Computed values

Formula	Space group	Case	Method	Remark	Result	measured
palladium	-	(111) surface plane, 17.9 Å film	DFT (PBEsol)	-	γ_surf 1.75 J/m^2	Pd (fcc, Fm-3m): mean surface energy = 2.1 J/m²
tetragonal SiS2	I-42d	(110) surface, 12.0 Å film	DFT (PBE)	-	nearest-neighbor distance averaged over all atoms 2.104 Å; height difference between the highest and lowest nuclei in the film 11.84 Å; smallest interatomic separation 1.951 Å	-
Li8SiGeO8	Amm2, orthorhombic	-	rigid-ion Morse (force field)	-	transverse acoustic velocity vT in polycrystalline form 3.932 km s⁻¹; θD from the mean sound velocity 619.6 K	-
Mg4CdO5	I4/m	Cu substituting for Cd, 1 in 4	r²SCAN+D3(BJ)	-	total spin moment ms of the cell 1 Bohr magnetons; maximum spin magnetic moment on a single atom 0.657 Bohr magnetons	-
iridium ditelluride	-	slab model of the (100) surface, about 10 Å thick, with Se for the outermost Te	DFT (PBEsol)	-	DOS within ~0.2 eV of EF 0.671 states/eV per atom	-
SnGe2SeTe2	P3m1	(11-20) surface, 8.4 Å film	HSE06@PBE	-	E_vac − E_CBM 3.93 eV	-
Rh	Fm-3m	(111) surface, 10.9 Å film	DFT (PBEsol)	-	γ_surf 2.45 J/m^2	-
TaZrS4	P2/m, monoclinic	two-dimensional crystal, 1 layer	r²SCAN+rVV10	-	calculated E_gap 0.00 eV	-
Si3C5	P-43m, cubic	-	PET-MAD-S 1.6 (machine-learned potential)	-	average volume per atom 9.1 Å³/atom	-
TaNbAl6	C2/m	Ge substituting for Al (next to 8 Al, 2 Nb and 2 Ta), 5.56% Ge	DFT (PBE)	-	DOS within ~0.4 eV of EF 0.226 states/eV per atom	-
Sn2CGe	P3m1, trigonal	(11-20) surface plane, 3.9 Å film	DFT-LDA	-	E_vac − E_CBM 4.31 eV	-
VPtSi	F-43m	(110) surface, 10.2 Å film	revPBE	doubtful	DOS within ~0.2 eV of EF 0.750 states/eV per atom; spin polarization ratio near the Fermi energy 4.07 %; maximum spin magnetic moment on a single atom 1.652 Bohr magnetons	-
Ga2TeSe	P63mc, hexagonal	-	revTPSS	-	harmonic mean of the directional hole effective masses 0.272 m_0	-
RbLaF4	R-3m, rhombohedral	-	PBEsol+D3(BJ)	-	B0 50 GPa	-
SnPtTe4	Imma, orthorhombic	(110) surface plane, 5.7 Å film	DFT (PBEsol)	-	nearest-neighbor distance averaged over all atoms 2.636 Å; height difference between the highest and lowest nuclei in the film 4.314 Å; smallest interatomic separation 2.572 Å	-
Hf5ZrN6	P-62m	-	PET-MAD-S 1.6 (machine-learned potential)	-	wavenumber of the lowest-lying optical phonon at the Brillouin zone centre (negative if imaginary) 133.8 cm⁻¹	-
Gd3Sc4InO12	P3m1	-	MACE-MPA-0 (machine-learned potential)	-	maximum phonon frequency at Γ (simulation cell) 587.9 cm⁻¹	-
Bi2Sb2TeSe5	Pm, monoclinic	-	PET-OMAD-S+D3(BJ) (machine-learned potential)	-	modulus of rigidity (Hill average) 22.34 GPa; aggregate Young's modulus Y (VRH) 57.84 GPa; maximum phonon frequency at Γ (simulation cell) 193.2 cm⁻¹; energy relative to the composition-weighted average of BiSbTe3 and BiSbSe3 in their R3m forms -6.872 meV atom⁻¹	-
Zr4MoC5	R-3m, rhombohedral	W incorporated on the Zr sublattice (W_Zr) (site 1 of 2), 1 in 12	MACE-MPA-0 (machine-learned potential)	-	ΔE_sub 1.93 eV	-
ZrTiCSe	R3m, rhombohedral	neutral Zr self-interstitial (Zr_i), 28-atom cell	DFT (PBEsol)	-	DOS within ~0.4 eV of EF 0.447 states/eV per atom	-
Fe3Ni2	R-3m, rhombohedral	(0001) surface plane, 4.0 Å film	vdW-DF2	-	DOS within ~0.2 eV of EF 1.125 states/eV per atom; spin polarization ratio near the Fermi energy -69.95 %; maximum spin magnetic moment on a single atom 2.726 Bohr magnetons	-
BC2N	P2221	(110) surface, 5.1 Å film	DFT (PBEsol)	-	E_vac − E_CBM 4.33 eV	-
MgCd2ZnS4	P3m1, trigonal	Sb incorporated on the Zn sublattice (Sb_Zn), 1 in 4	r2SCAN meta-GGA	-	total spin moment ms of the cell 1 Bohr magnetons; maximum spin magnetic moment on a single atom 0.288 Bohr magnetons	-
indium nitride	-	(10-10) surface plane, 9.1 Å film	DFT-LDA	-	ionization potential 5.39 eV	-
TaNb2N3	P-6m2, hexagonal	W incorporated on the Nb sublattice (W_Nb), 1 in 8	PW91	doubtful: the average over energy may be far from the value at the Fermi level itself, and can even change the other way	DOS within ~0.4 eV of EF 0.097 states/eV per atom	-
RuCoNi2Ge4	Pm, monoclinic	neutral vacancy on the Co sublattice (V_Co) (site 2 of 2), 32-atom cell	DFT (PBE)	-	DOS within ~0.4 eV of EF 0.414 states/eV per atom; spin polarization ratio near the Fermi energy -5.38 %; total spin moment ms of the cell 0.419 Bohr magnetons; maximum spin magnetic moment on a single atom 0.235 Bohr magnetons	-
cadmium tetraphosphide	P21/c, monoclinic	-	DFT (PBEsol)	-	smallest interatomic separation 2.186 Å	-
GeSiC	P3m1, trigonal	neutral C on the Ge site (C_Ge) (next to 4 C), 24-atom cell	rVV10	-	DOS within ~0.4 eV of EF 0.217 states/eV per atom	-
Fe2SeO6	P42/mnm, tetragonal	-	DFT (PBEsol)	not the ground state	density 5.714 g/cm³; nearest-neighbor distance averaged over all atoms 1.868 Å; lattice parameter along the a axis 4.363 Å; lattice parameter c 8.751 Å; avg. distance from Se to its 6 NNs 1.933 Å	-
TaNbP2	Imm2, orthorhombic	As incorporated on the P sublattice (As_P), 6.25% As	DFT (PBE)	-	DOS within ~0.4 eV of EF 0.245 states/eV per atom	-
HfTiN2O	Cc	-	SevenNet-l3i5 (machine-learned potential)	-	formation energy -2.07 eV per atom	-
Ta3B2	-	slab model of the (100) surface, about 9 Å thick, with Mo for the outermost Ta	DFT (PBE)	-	DOS within ~0.2 eV of EF 0.597 states/eV per atom	-